Simulation summary

NiAl3 [Pmmm], -2.4% biaxial strain in the (010) plane by PET-OMAD-S (machine-learned potential) -> volume per atom 13 Å3/atom